Calculated properties

## tetragonal lead tin selenide PbSnSe2 in No. 129, (100) slab, film 6.5 angstroms in thickness
HSE results
calculated band gap: 0.87 eV